Computed values

When P migration by the interstitial mechanism in Pt in Fm-3m is calculated with r2SCAN+rVV10 on rescaled r2SCAN geometries (remark: not checked against measurements; run without spin, though r2SCAN would give the crystal moments; the small cell strains the saddle, raising its energy), the activation barrier for 3D migration neglecting zero-point vibrational energy is 1.14 eV and the ZPE-corrected 3D migration barrier (ZPE from r2SCAN) is 1.13 eV. We ran DFT (r2SCAN) on F migration by the interstitial mechanism in TiTaN2 in I41/amd (remark: not checked against measurements; the real crystal is probably full of vacancies, unlike this ideal one) and found that its activation barrier for 3D migration neglecting zero-point vibrational energy is 1.06 eV and its ZPE-corrected migration barrier for 3D diffusion is 1.06 eV. We ran PBEsol on rescaled r2SCAN geometries on diffusion of interstitial helium in ZrSi2 in Cmcm, orthorhombic (remark: not checked against measurements; reaching this path from the most stable site may cost more) and found that its activation barrier for 3D migration neglecting zero-point vibrational energy is 1.95 eV and its ZPE-corrected 3D migration barrier (ZPE from r2SCAN) is 1.93 eV. We ran DFT (r2SCAN) on diffusion of interstitial chlorine in Ni3Si in Pm-3m, cubic (remark: not checked against measurements; the small cell strains the interstitial, raising its energy; the small cell strains the saddle, raising its energy; reaching this path from the most stable site may cost more) and found that its activation barrier for 3D migration neglecting zero-point vibrational energy is 0.15 eV and its ZPE-corrected migration barrier for 3D diffusion is 0.12 eV. We ran r2SCAN+rVV10 on rescaled r2SCAN geometries on F migration by the interstitial mechanism in Nb4N3 in I4/mmm (at rest F takes a site of N and pushes that atom out) (remark: not checked against measurements; the lowest interstitial has a host atom off its site, which may take a high barrier to reach) and found that its activation barrier for 3D migration neglecting zero-point vibrational energy is 3.20 eV and its ZPE-corrected 3D migration barrier (ZPE from r2SCAN) is 3.22 eV. We ran PBEsol on rescaled RPBE geometries on diffusion of interstitial sulfur in Ni in Fm-3m, cubic (FM spin configuration) (remark: not checked against measurements) and found that its activation barrier for 3D migration neglecting zero-point vibrational energy is 1.17 eV and its migration energy E_m for three-dimensional diffusion including RPBE ZPE is 1.14 eV. When diffusion of interstitial carbon in TiB2 in P6/mmm, hexagonal is calculated with r2SCAN+rVV10 on rescaled r2SCAN geometries (remark: not checked against measurements; one hop wasn't confirmed by a DFT saddle, so a barrier may be higher; reaching this path from the most stable site may cost more), the activation barrier for 3D migration neglecting zero-point vibrational energy is 0.69 eV and the ZPE-corrected 3D migration barrier (ZPE from r2SCAN) is 0.63 eV. When diffusion of interstitial helium in Ti2N in P42/mnm, tetragonal is calculated with RPBE on rescaled r2SCAN geometries (remark: not checked against measurements; in at least one functional the barrier is too small to resolve), the activation barrier for 3D migration neglecting zero-point vibrational energy is 0.60 eV and the ZPE-corrected 3D migration barrier (ZPE from r2SCAN) is 0.65 eV.